According to rev-vdW-DF2, the reaction CH3Cl* → CH3* + Cl* on Ni(111) (remark: this method missed its lab check) has an activation barrier relative to the adsorbed reactant of 0.59 eV and a transition-state energy relative to the gas-phase reactant of 0.10 eV.

At the rev-vdW-DF2 level, the reaction cyclo[C(CH2CH3)(SiI2)CHCHCHCH]* → (EtCp)* + SiI2* on Si-terminated NiSi2(111) (remark: this method missed its lab check; a reactant or product has no intact minimum) shows an activation barrier relative to the adsorbed reactant of 0.87 eV.

According to rev-vdW-DF2, CH₃CH₂I* dissociation to C₂H₅* + I* at the (111) surface of rhodium (remark: this method missed its lab check) has an activation barrier relative to the adsorbed reactant of 0.39 eV and a transition-state energy relative to the gas-phase reactant of -0.95 eV.

At the RPBE//rev-vdW-DF2 level, the reaction CH3CCC(CH3)O* → CH3C(O)CCCH2* + H* on Ru/Si-terminated CsCl-type RuSi(110) shows an activation barrier relative to the adsorbed reactant of 0.93 eV and a transition-state energy relative to the gas-phase reactant of -0.18 eV.